{"formula": "Sn3Ge8Si", "sg": "P3m1", "xc": "r2SCAN+D3(BJ)-ATM", "computed HOMO-LUMO energy gap ΔEHL [eV]": 0.000}
{"formula": "Cu2ThBa2S5", "sg": "C2/m, no. 12", "case": "(010) slab, d_slab = 6.1 Å", "xc": "DFT (r2SCAN)", "electron affinity [eV]": 3.0}